First-principles data

Nb3HfO8 [Pmmm], +2% uniaxial strain along [100], other dimensions held
functional: DFT-r2SCAN
average nearest-neighbour interatomic distance: 2.044 Å
shortest Hf–neighbor distance in the first coordination shell: 2.067 Å
maximum first-shell bond length around hafnium: 2.082 Å

CrAu2 [I4/mmm], +2.4% uniaxial strain along [001], other dimensions held
functional: DFT-PBEsol
average nearest-neighbour interatomic distance: 2.782 Å
shortest Au–neighbor distance in the first coordination shell: 2.782 Å
maximum first-shell bond length around gold: 2.913 Å

ScBaB2O6 [R-3, no. 148], +2% uniaxial strain along [1-100], other dimensions held
functional: DFT-r2SCAN
average nearest-neighbour interatomic distance: 1.597 Å
maximum first-shell bond length around barium: 3.455 Å

AuRhV [I4mm, no. 107], on the lattice of NbRhAu
functional: DFT-r2SCAN
average nearest-neighbour interatomic distance: 2.662 Å
mean distance between the vanadium site and the 14 closest atoms: 2.960 Å

AlZnCo2Cu2Ti2 [P-4m2, no. 115], on the lattice of Ti2Ir2Co2ZnAl
functional: DFT-r2SCAN
average nearest-neighbour interatomic distance: 2.573 Å
mean distance between the copper site and the 8 closest atoms: 2.589 Å

Rh4SrP3 [P4/mmm, no. 123], +1.2% shear strain between [110] and [001]
functional: DFT-r2SCAN
average nearest-neighbour interatomic distance: 2.438 Å
shortest P–neighbor distance in the first coordination shell: 2.314 Å
maximum first-shell bond length around phosphorus: 2.422 Å

ramsdellite TiO2 [Pnma], +2% biaxial strain in the (100) plane, other dimensions held
functional: DFT-HSE06
average nearest-neighbour interatomic distance: 1.892 Å
shortest O–neighbor distance in the first coordination shell: 1.884 Å
maximum first-shell bond length around oxygen: 2.056 Å

RbK2Cu3Sb2 [R-3m], on the lattice of RbK2Cu3As2
functional: DFT-HSE06
average nearest-neighbour interatomic distance: 2.869 Å
mean distance between the antimony site and the 3 closest atoms: 2.496 Å